Ni12AlO26 [R-3] by r²SCAN => crystallographic density Dx 4.84 g/cm3, cohesive energy of the solid 4.40 eV per atom, DOS at EF 0.34 per eV per atom
triclinic RhBi₂ by r²SCAN+rVV10 => crystallographic density Dx 11.34 g/cm3, energy relative to competing phases 20 meV/atom, cohesive energy of the solid 3.85 eV per atom, DOS at EF 0.18 per eV per atom [observed: RhBi2 (arsenopyrite, P21/c): density = 11.79 g/cm³ (298 K)]
Sr₃Cr₂O₆ [I4/mmm] by r²SCAN+U => crystallographic density Dx 5.11 g/cm3, energy relative to competing phases 40 meV/atom
phoenicochroite (lead chromate oxide) by r²SCAN+rVV10 => crystallographic density Dx 7.21 g/cm3, energy relative to competing phases -26 meV/atom, cohesive energy of the solid 4.72 eV per atom [observed: density = 7.01 g/cm³ (phoenicochroite)]
Sc₄As₃ [I4/mmm] by r²SCAN+rVV10 => crystallographic density Dx 4.76 g/cm3, energy relative to competing phases 36 meV/atom, cohesive energy of the solid 5.10 eV per atom, DOS at EF 0.38 per eV per atom
Fe₅AsN₄ [I4̄] by r²SCAN+rVV10 => crystallographic density Dx 5.72 g/cm3, energy relative to competing phases 103 meV/atom, cohesive energy of the solid 4.76 eV per atom, DOS at EF 0.49 per eV per atom
GeRuO₄ [P4̄2₁m] by r²SCAN => crystallographic density Dx 6.61 g/cm3, energy relative to competing phases 4 meV/atom, cohesive energy of the solid 5.09 eV per atom
CoIr [P4/mmm] by r²SCAN => crystallographic density Dx 16.51 g/cm3, cohesive energy of the solid 5.86 eV per atom, DOS at EF 0.964 per eV per atom